Calculated properties

compound; space group; case; theory; remark; result; expt.
Sr8Cr7TeO32; P1; (-111) slab, non-spin-polarized; r2SCAN; -; surface energy 0.37 J/m2; -
Mg2SnGe(SO4)6; R3; -; r2SCANh; -; formation energy -1.72 eV/atom; -
BaCuSeF; P4/nmm; -; r2SCAN; -; volume 20.4 Å³/atom; -
Lu2Cu2Sn; P4/mbm; (201) slab; r2SCAN; -; surface energy 1.24 J/m2; -
Na2ZnO2; P2_1/c; -; HSE06; -; magnetic moment 0.00 μB/atom; -
Tb4FeGa6Ge6; Im-3m; -; r2SCAN; -; volume 18.7 Å³/atom; -
YB4 (yttrium tetraboride); P4/mbm; (111) slab; r2SCAN; -; work function 3.14 eV; YB4 (phase not stated): work function = 3.2 eV (1530 to 1890 K, Richardson value, powder cathode on Ta after conditioning, thermionic emission)
CaCoPt2Si2; Cmmm; -; r2SCAN; -; "shear modulus 93 GPa; Young's modulus 237 GPa"; -
Ca6Sn2O; Fm-3m; -; r2SCAN+rVV10; with most of the surface rearranged; "elongation of the equilibrium shape 1; flatness of the equilibrium shape 1; mean surface energy of the equilibrium shape 0.85 J/m²; formation energy of a 5 nm particle -1.081 eV per atom; sphericity of the equilibrium shape 0.929"; -
rock-salt strontium telluride; -; -; r2SCAN+rVV10; -; "density 4.81 g/cm³; energy above competing phases -337 meV/atom; cohesive energy 4.25 eV/atom"; density = 4.83 g/cm³ (rock-salt), cohesive energy = 165 kcal/mol
Zr5GaSn3; P6_3/mcm; (11-22) slab; r2SCAN; -; surface energy 1.62 J/m2; -
MgHgSeS; P3m1; (11-20) slab; r2SCAN+rVV10; -; surface energy 0.42 J/m2; -
Ga2TeS2; Cc; -; r2SCAN+rVV10; -; volume 24.4 Å³/atom; -
Tl2PbSb; Pbcm; (131) slab; r2SCAN+rVV10; -; surface energy 0.43 J/m2; -
Sn3WO6; C2/c; neutral vacant O site (Va_O); HSE06; -; change of the net moment by a vacancy 0.00 μB; -
Pb3Te2Br2; C2/m; -; r2SCAN+rVV10; -; "shear modulus 8 GPa; Young's modulus 21 GPa"; -
Cu2MgSiSeS3; Cm; (001) slab; r2SCAN; may be polar; surface energy 1.09 J/m2; -
MoMnAs2; Pmn21; (011) surface, slab: large; RPBE; -; adsorption energy of OH by RPBE -0.997 eV; -
YFeAl5; P4/mmm; neutral Fe vacancy, Fe-rich; r2SCAN; -; formation energy 1.74 eV; -
ZrCuSiAs-type LaZnAsO; P4/nmm; -; r2SCAN+rVV10; -; magnetic moment 0.00 μB/atom; -
Cd4BeSe5; I-4; -; r2SCAN; -; "binding energy of a hydrogen-like donor 18.7 meV; orbital radius of a hydrogen-like donor 38.5 Å; static permittivity that screens a point charge 10.0"; -
quadruple perovskite calcium copper ruthenate; -; -; r2SCAN; -; formation energy -1.28 eV/atom; -
luzonite-type InGa3As4; -; -; HSE06; -; "calculated least direct gap 1.00 eV; calculated band gap with spin-orbit coupling 0.88 eV"; In0.25Ga0.75As (alloy, F-43m): band gap = 1.18 eV (film, strained on GaAs, optical measurement)
HfCuSi2; P4/nmm; -; r2SCAN; -; surface energy of the lowest termination of the easiest face 1.65 J/m²; -